According to PBE, YLaSiGeO7 (P1, #1) (+3.6% biaxial strain in the (010) plane, other dimensions held) (remark: doubtful) has an orientationally averaged effective hole mass (harmonic average) of 2.641 m_e.

According to LAK, ScB2N3 (Fmm2, #42) has an orientationally averaged effective hole mass (harmonic average) of 1.185 m_e.

At the r2SCAN level, In2GaAl2Sb5 (Cm, #8) (-1.5% biaxial strain in the (001) plane) shows an orientationally averaged effective hole mass (harmonic average) of 0.123 m_e, an E(ε) − E(0) of 4.107 meV per atom and a mean biaxial stress (tension positive) of -1.400 GPa.

At the rev-vdW-DF2 level, SI (Aea2, #41) (on the lattice of SBr) shows an orientationally averaged effective hole mass (harmonic average) of 0.471 m_e.

According to PBEsol, Na2SrSiS4 (P-42c, #112) has an orientationally averaged effective hole mass (harmonic average) of 1.258 m_e and an energy relative to the I-42m ordering of 106.5 meV per atom.

At the LDA level, defect chalcopyrite CdGa2Se4 (I-4) (-2% biaxial strain in the (001) plane) shows an orientationally averaged effective hole mass (harmonic average) of 0.273 m_e.

At the PBEsol level, a two-dimensional crystal of ordered Sn0.75Ge0.25S2 (+3% uniaxial strain along a shortest lattice vector, other dimensions held) (remark: doubtful) shows an orientationally averaged effective hole mass (harmonic average) of 0.572 m_e.

At the r2SCAN level, SnSi4Ge5 (Cm) shows an orientationally averaged effective hole mass (harmonic average) of 0.142 m_e.